First-principles data

We ran r2SCAN meta-GGA on silicon carbide (#216) (under equibiaxial tensile strain in the (110) plane, relaxed along the normal) and found that its length of the most stretched Si–C bond at 0% biaxial strain is 1.886 Å, its length of the most stretched Si–C bond at 0.8% biaxial strain is 1.899 Å, its length of the most stretched Si–C bond at 2% biaxial strain is 1.919 Å, its length of the most stretched Si–C bond at 4% biaxial strain is 1.955 Å, its length of the most stretched Si–C bond at 6% biaxial strain is 1.992 Å and its length of the most stretched Si–C bond at 8% biaxial strain is 2.033 Å.